Simulation summary

* Ga4ScAl3O12 (P1): WC (remark: doubtful: it includes the strain energy of another functional's geometry) enthalpy of formation -2.64 eV per atom
* trigonal GeSi3C3Sn (P3m1, #156): r2SCAN+SOC (remark: doubtful: it includes the strain energy of another functional's geometry) enthalpy of formation 0.30 eV per atom